{"compound": "Lu2Pd5PtSi", "space_group": "Cm", "method": "DFT-r2SCAN", "crystallographic density Dx [g cm⁻³]": 11.92, "mean nearest-neighbor separation [Å]": 2.471, "cell parameter a [Å]": 9.758, "unit-cell parameter b [Å]": 5.638, "cell parameter along the c axis [Å]": 6.458, "angle between the a and c axes of the conventional cell [degrees]": 119.9}
{"compound": "Co₈InSiAl₆", "space_group": "Fmmm, no. 69", "system": "spin-unpolarized", "method": "DFT-PBEsol", "cell parameter a [Å]": 5.831, "unit-cell parameter b [Å]": 8.001, "cell parameter along the c axis [Å]": 15.89, "crystallographic density Dx [g cm⁻³]": 6.957, "mean nearest-neighbor separation [Å]": 2.436}
{"compound": "CuCo₂", "space_group": "P2/m, no. 10", "method": "DFT-r2SCAN", "magnetization M [μB per atom]": 1.22}
{"compound": "C6H13ClN2", "space_group": "Cmc21", "system": "at 2 GPa", "method": "TASK", "calculated Eg [eV]": 6.48}
{"compound": "Ga₇P₂As₃Sb₂", "space_group": "Cm, no. 8", "system": "at 0.5 GPa", "method": "DFT-r2SCAN", "average volume per atom [Å³/atom]": 23.4}
{"compound": "CuSr₂O₂I", "space_group": "R3̄m, no. 166", "method": "sX-LDA", "calculated Eg^dir [eV]": 3.684}
{"compound": "Sn₂ZrS₄Se₂", "space_group": "C2/m, no. 12", "method": "HSE06+D3", "average volume per atom [Å³/atom]": 24.4}
{"compound": "ordered Ba₀.₅Sr₀.₅TiO₃", "space_group": "P4/mmm, no. 123", "system": "(001) plane strained biaxially by +1.6%, remaining dimensions unchanged", "method": "DFT-HSE06", "calculated Eg [eV]": 3.14, "observed": "Ba0.5Sr0.5TiO3 (alloy, Pm-3m): optical gap = 3.05 eV (film, spin-coated at 5500 rpm on Si(100), annealed 850 C, reflectance Tauc plot)"}
{"compound": "Cu₇Nb₆", "space_group": "R3̄m, no. 166", "method": "DFT-HSE06", "bulk modulus B0 [GPa]": 167}
{"compound": "V4Mo3Co", "space_group": "P4/mmm", "method": "DFT-r2SCAN", "cell parameter a [Å]": 3.040, "cell parameter along the c axis [Å]": 11.97, "crystallographic density Dx [g cm⁻³]": 8.267, "mean nearest-neighbor separation [Å]": 2.609}
{"compound": "Li₂CoMn", "space_group": "P4/mmm, no. 123", "method": "rVV10", "remark": "doubtful: the cell is unstable against strain in DFT", "elastic stiffness c11 [GPa]": 73.19, "elastic stiffness c12 [GPa]": 103.3, "elastic stiffness c13 [GPa]": 29.23, "elastic stiffness c33 [GPa]": 105.0, "elastic stiffness c44 [GPa]": 30.63}
{"compound": "Al₆BSb₇", "space_group": "R3m, no. 160", "method": "DFT-HSE06", "remark": "doubtful", "calculated Eg [eV]": 0.21}